Compound, Symmetry, Theory, Volume [Å³ per atom]
Mg3ZnSe3Te, Pmm2, HSE, 27.0